DFT results

optB88-vdW//rev-vdW-DF2 predicts that the reaction Al(Me-amd)(C2H5)2* → Al(Me-amd)(C2H5)* + C2H5* on Al/Cu-terminated η2-CuAl(001) (axes b < c < a) (Me-amd: N,N'-dimethylacetamidinate) (remark: this method puts whole depositions too far uphill) has a ΔE_rxn (species adsorbed separately) of -0.97 eV.
r2SCAN+rVV10 gives the reaction As-As + HF → As-F + H-As of one molecule with one As-As bond in a-As2Se3 (at one 2.46 Å bond picked as typical, with the attacked As bonded to 2 Se and 1 As, and the leaving As to 2 Se and 1 As at angles of 88° and 105° to the bond, at the transition state) (remark: a learned potential made the glass; the highest of 2 saddles) an imaginary frequency ν‡ with the rest of the glass network frozen of 975 1/cm, an attacked arsenic to leaving arsenic distance of 2.44 Å, an internuclear distance r between the attacked arsenic and the fluorine of the attacking molecule of 2.35 Å, a F(molecule)–H(transferred) distance of 1.48 Å and a distance between the leaving-group arsenic and the transferring hydrogen of 1.60 Å.
rev-vdW-DF2 predicts that the band of the antisymmetric Mo-F stretch of F bonded to Mo (mixed with the motion of the slab's own bonds; 2 modes per cell) at the reacting site after the step N-H* + MoF6 → N-MoF5* + HF on β-Si3N4(0001) with 6.0 NH2 and 6.0 NH per nm² (1.5 nm² cell) (remark: not checked against measurements; other bonds also changed, which the equation doesn't show; the product may have lower forms; less sure, as it couples to atoms that were held) has an infrared intensity per cell for polarization perpendicular to the surface of 21 km/mol.
HISS predicts that an iron dopant on a hafnium site in ordered Hf0.5Zr0.5O2 in Pc, #7 (net spin 5 μB at charge -1 and 4 μB at charge -2) (remark: the host also self-traps holes; such values missed their lab check) has a vertical PL energy, valence band hole captured by the defect at q = -2 of 2.56 eV and a vertical photoionization energy for hole emission from charge state -1 of 4.74 eV.
ωB97M-V//ωB97X-D3(BJ) predicts that the product complex of the gas-phase ligand exchange Co(tmeda)Cl2 + Al(C2H5)3 → Co(tmeda)(C2H5)Cl + Al(C2H5)2Cl (quartet; tmeda: tetramethylethylenediamine) (remark: not checked against measurements) has a relative enthalpy at 298 K (vs. separated reactants) of -97.5 kJ mol⁻¹.
PBEsol on r2SCAN geometries gives Bi migration by the vacancy mechanism in TiSi2 in Fddd (on Si's site, paired with a vacancy of Si, axes a < b < c) (remark: not checked against measurements; activation energies built on it missed their lab check) a migration barrier within the (001) plane of 1.28 eV, an Em (3D), upper bound of 1.32 eV and a highest saddle-point energy for solute jumps, relative to the most stable solute–vacancy pair of 0.85 eV.
DFT (r2SCAN) gives the C-for-O substitution with H introduced near the bixbyite In2O3(001)/amorphous Al2O3 heterointerface (2.5 Å into the bixbyite In2O3 from interface 1) (remark: one site in one model; shallow levels aren't counted; the passivant doesn't stay bonded at the defect; includes a wider rearrangement of the stack; its depth differs with its charge) a stable charge state across the band gap of bixbyite In2O3 of 7 e.
DFT (PBEsol) predicts that Ga2O3 in R-3c, #167 (corundum-type structure, in shear on (0001) along [-1100], other stresses relaxed) (remark: the same calculation in r2SCAN missed its lab check; in r2SCAN an instability sets in before the peak) has an ideal shear strength τ_max (first peak of true stress vs. strain) of 12.7 GPa.
optB88-vdW//rev-vdW-DF2 predicts that the reaction Si3H8* → SiH3SiHSiH3* + H* on Si-terminated NbSi2(10-12) precovered with 13.7 Si per nm² (1.53 nm² cell) (remark: not checked against measurements; the layer has a lower arrangement that the search missed) has a ΔE_rxn (species adsorbed separately) of -1.02 eV.
DD-PBE0 gives a molecule of O2 occupying an interstice of a low-density amorphous InGaZnO4 network (mass density 5.53 g/cm³) (remark: a learned potential made the glass; not checked against measurements; it may sooner change its charge at most sites; a lower hop is often missed; one hop doesn't show how mobile it is) a site-to-site standard deviation of the lowest activation energy for a single O2 hop (sites beside voids, charge 0) of 0.98 eV.
PBEsol (partly with r2SCAN force constants) + T-matrix and Boltzmann transport gives Pb on Zn's site in wurtzite ZnO in P63mc (neutral, 1e20 defects/cm³, averaged over directions) (remark: the same calculation in r2SCAN missed its lab check) a lattice contribution to the thermal conductivity at 200 K of 33.4 W/mK, a lattice contribution to the thermal conductivity at 400 K of 19.1 W/mK and a lattice contribution to the thermal conductivity at 600 K of 13.0 W/mK.
optB86b-vdW on r2SCAN geometries predicts that Au migration by the vacancy mechanism in ZrSi2 in Cmcm (on Zr's site, paired with a vacancy of Zr, axes c < a < b, rich limits set by the pure elements or spontaneous vacancies, ignoring other compounds) (remark: the same calculation in r2SCAN missed its lab check; diffusion in real samples may be far faster) has an Ea for diffusion, equilibrium cv, Zr-rich of 6.86 eV and an Ea for diffusion, equilibrium cv, Si-rich of 4.85 eV.
PBE0-D3(BJ)/SMD//B3LYP-D4 with no outer waters and a literature proton hydration energy predicts that the aqueous equilibrium [Au(C2H5NO2)(OH)(H2O)2]²⁺ ⇌ [Au(C2H4NO2)(OH)(H2O)]⁺ + H2O + H⁺ (ligand, in any protonation state: glycinate) (remark: the same calculation in ωB97M-V/SMD missed its lab check; the method's mean absolute error on like measurements is 4.1 log units) has an acid dissociation exponent at 25 °C of -10.2.
ωB97X-D3(BJ) predicts that gaseous Pt(C2H5)(CH3)2Cp has a net dipole moment of 1.16 D.
HSE06-D3(BJ)//r2SCAN+rVV10 gives the etch step *OH + *OH → *O + H2O(g) (H2O forming from OH and a neighbouring OH; once the site has reacted with 2 HCl) on bare rutile GeO2(110) (1.07 nm² cell) (remark: sensitive to the slab's thickness; the initial surface may have a lower form) a calculated E_gap (thin slab, incl. surface states, before reaction) of 3.58 eV, a vacuum-referenced highest occupied eigenvalue of the slab prior to the step of -9.01 eV and a LUMO level of the slab before the etch step (E_vac = 0) of -5.43 eV.
ωB97M-V//ωB97X-D3(BJ) gives a reaction intermediate of ScBr3 + SiH2Cl2 → ScHBr2 + SiHBrCl2 (ligand exchange, gas phase) (singlet, with both the old and the new bonds) (remark: not checked against measurements) a relative enthalpy at 298 K (vs. separated reactants) of 47.1 kJ mol⁻¹.
B3LYP-D4/C-PCM predicts that the first transition state (TS1) along the pathway by which HF breaks the Si–O bond of SiH2(GeH3)-OH (a cluster representing SiGe) in water (3 further explicit waters, etchant at 1 mol/L, associative path; at this point: Si-F forms and 2 H transfers) has a silicon–oxygen separation along the bond to the leaving group of 1.781 Å, an imaginary-mode frequency νi (magnitude) of 554 1/cm, an internuclear distance of the nascent Si–F bond of 1.943 Å and an angle between the forming bond and the leaving-group bond of 172 degrees.
DFT (r2SCAN) predicts that O on N's site next to interstitial F in wurtzite GaN in P63mc (charge 0, Cs symmetry, atom: the defect's F, with 3 Ga, 1 O and 2 N as neighbours) has a single-atom spring constant k_max along the stiffest direction with all other atoms clamped of 17.3 eV/Å², an on-site IFC (intermediate axis, other atoms fixed) of 10.7 eV/Å² and a self-force constant along the softest principal axis with the rest of the lattice frozen of 10.4 eV/Å².
HSE06 ΔSCF on r2SCAN+rVV10 geometries predicts that a surface Hf atom (bonded to 6 O, and to O of the adsorbate; 0.9 Å below the adsorbate-free surface's top heavy atom; one of 2 alike) beside intact adsorbed CoCp(CO)2 on bare monoclinic HfO2(-111) (coverage 0.76 per nm²) (remark: its lab check passed, but had no case like this; its calibration, in a metal, may not carry over; less sure, as electrons probably drifted into a level that the hole pulls down; less sure for a transition metal in a compound) has a Hf 4f7/2 core-level binding energy (CLBE, from the surface's pre-adsorption vacuum level, aligned to one measured peak) of 21.61 eV.
DD-PBE0 on HSE06 geometries predicts that La on Zr's site next to Sc on Zr's site in monoclinic ZrO2 in P21/c (charge -1, spin 1/2, about C1 symmetry, nucleus: Zr with 7 O at 2.06 to 2.23 Å, 3.11 Å from the atom with the most spin) (remark: this charge is never the stable one; the isotropic part lacks core polarization) has a ⁹¹Zr dipolar hyperfine term T (A∥ = a_iso + 2T) of 0.22 MHz.
LAK on r2SCAN geometries predicts that an O atom (bonded to 1 In and 3 Zn; 3.05 Å from the defect) at interstitial H (charge -1; as a hydroxyl; nearest metals Zn at 2.3 Å, Zn at 2.5 Å, Zn at 2.7 Å, In at 2.7 Å and In at 2.7 Å) in amorphous In-Zn oxide (In:Zn = 1:3) (remark: such values missed their lab check; a learned potential made the glass; it may ionize in a larger cell; metals trap two of the electrons, and in HSE06 such forms are almost never as stable as charge +1) has a C_Q (e²qQ/h) of ¹⁷O of 2.09 MHz.
r2SCAN+rVV10//rev-vdW-DF2 predicts that Ti(N(CH3)2)2Cl2 adsorbed on Al-terminated Al3Ti(110) precovered with 7.1 CH3 per nm² (1.4 nm² cell) (remark: the same calculation in rev-vdW-DF2 missed its lab check on clean surfaces; an adsorbed state may be short-lived; the layer has a lower arrangement that the search missed; the layer is metastable) has an adsorption energy E_ads (negative = bound) of -0.51 eV.
optB88-vdW//rev-vdW-DF2 predicts that the reaction Ru(acac)2(CO)2* + O* → Ru(acac)2(CO)* + CO2* on Ru(10-15) (acac: acetylacetonate) (remark: this method puts whole depositions too far uphill) has a ΔE_rxn (species adsorbed separately) of -1.19 eV.
hybrid DFT (HSE06) predicts that an iron dopant on a bismuth site in rhombohedral Bi2Se3 (remark: this method missed its lab check) has an upper limit of the stable charge-state range of 0.00 e and a lowest stable defect charge state of -1 e.